compound; functional; remark; ΔEv (film relative to the substrate) [eV]; ΔEc (film relative to the substrate) [eV]
Ca3Ti2O7(100)/Li2Te(111); r²SCAN+rVV10 with HSE06 band edges; -; -2.01; -0.900
F-43m ZnTe(100) on I4/mmm Ba4Sb2O(001); r²SCAN+rVV10 with HSE06 band edges; -; -0.457; 0.621
tetragonal GeO2(100)/MoSe2(0001); r²SCAN+rVV10 with HSE06 band edges; -; -3.78; -1.43
Ca2ZnN2(001)/InP(110); r²SCAN+rVV10 with HSE06 band edges; -; 0.829; 1.05
CuBr(110)/cubic ZrO2(110); r²SCAN+rVV10 with HSE06 band edges; -; 2.34; -0.464
NiCl2(0001)/InGaO3(0001); r²SCAN+rVV10 with HSE06 band edges; -; -0.162; 0.775
BeSe(111)B/cubic ZrO2(111), fit 4; r²SCAN+rVV10 with HSE06 band edges; -; 2.31; 0.651
hexagonal MoS2(0001)/SrAl4O7(110); r²SCAN+rVV10 with HSE06 band edges; -; 0.993; -3.15
RbLaO2(10-14)/BaF2(111), fit 2; r²SCAN+rVV10 with HSE06 band edges; -; 3.87; -0.217
WS2(0001)/BaO2(001); r²SCAN+rVV10 with HSE06 band edges; -; 0.319; -2.03
GdScO3(100)/SiS2(110), fit 2; r²SCAN+rVV10 with HSE06 band edges; 4f levels left out; 0.429; 2.84
InP(100)/monoclinic Ga2O3(100); r²SCAN+rVV10 with HSE06 band edges; -; 2.93; 0.144
RbAgO(100)/ZnSe(110); r²SCAN+rVV10 with HSE06 band edges; -; -0.274; 0.265
CaMg2As2(10-11)/Zn2SnO4(001) [spinel (100)]; r²SCAN+rVV10 with HSE06 band edges; -; 2.40; 1.43
F-43m NbFeSb(110) on Fddd Sc2S3(001); r²SCAN+rVV10 with HSE06 band edges; -; 1.02; 0.347
BaSrTi2O6(110) [perovskite (100)]/ThOS(001); r²SCAN+rVV10 with HSE06 band edges; -; 0.192; 1.65